compound, system, theory, remark, result
enol acetylacetone adsorbed on clean Co(0001), "adsorbed as the whole molecule, 1.19 per square nanometre", rev-vdW-DF2, the same calculation in r2SCAN+rVV10 missed its lab check, "adsorption energy, defined as E(adsorbate/surface) − E(surface) − E(free adsorbate) -1.12 eV"
acetone adsorbed on amorphous SiO2 with 2.1 OSiMe3 and 2.1 OH per nm², "adsorbed as the whole molecule, 0.69 per square nanometre", HSE06-D3//r2SCAN+rVV10, "not checked against measurements; distant slab atoms move, so it may depend on the cell's size; one small patch, and a learned potential made the glass; the surface is metastable, as it has a lower form; at best metastable, as a reacted form is lower in r2SCAN+rVV10", "adsorption energy, defined as E(adsorbate/surface) − E(surface) − E(free adsorbate) -0.66 eV"
adsorbed B₂H₆ on amorphous InGaZnO₄ at an OH coverage of 6.9 groups per nm², "adsorbed as the whole molecule, 0.86 per square nanometre", rev-vdW-DF2//r2SCAN+rVV10, "not checked against measurements; one small patch, and a learned potential made the glass; the surface is metastable, as it has a lower form; at best metastable, as a reacted form is lower in r2SCAN+rVV10", "adsorption energy, defined as E(adsorbate/surface) − E(surface) − E(free adsorbate) -0.39 eV"
"hexafluoroacetylacetone (enol) adsorbed on bare θ-TaN(0001), ending in Ta", "coverage 1.12 per nm², intact", rev-vdW-DF2, "the same calculation in r2SCAN+rVV10 missed its lab check; the surface is metastable, as it has a lower form; at best metastable, as a reacted form is lower in r2SCAN+rVV10", "adsorption energy, defined as E(adsorbate/surface) − E(surface) − E(free adsorbate) -4.23 eV"
OH on the bare p(2×2)-reconstructed Si(100) surface with buckled dimers, "adsorbed as the whole molecule, 0.85 per square nanometre", HSE06-D3//r2SCAN+rVV10, the same calculation in r2SCAN+rVV10 missed its lab check, "adsorption energy, defined as E(adsorbate/surface) − E(surface) − E(free adsorbate) -4.40 eV"
SiH₃F adsorbed on the Si-terminated NiSi₂(111) surface, -, optB88-vdW//rev-vdW-DF2, the same calculation in rev-vdW-DF2 missed its lab check, "energy of adsorption (negative = exothermic) -0.29 eV; E_form (ref. HF(g), SiH₄(g), H₂(g)) -1.46 eV"
"TiCl4 adsorbed on hydroxylated bixbyite Y2O3(111), with 3.1 bridging OH per nm²", "coverage 0.52 per nm², intact", HSE06-D3//r2SCAN+rVV10, "not checked against measurements; at best metastable, as a reacted form is lower in r2SCAN+rVV10", "adsorption energy, defined as E(adsorbate/surface) − E(surface) − E(free adsorbate) -3.69 eV"
"Hf(OEt)4 adsorbed on hydroxylated α-Al2O3(0001), with 15.3 bridging OH per nm²", "adsorbed as the whole molecule, 0.73 per square nanometre", r2SCAN+rVV10, "not checked against measurements; counts from the monomer, though the vapour can be largely dimers", "adsorption energy, defined as E(adsorbate/surface) − E(surface) − E(free adsorbate) -2.02 eV"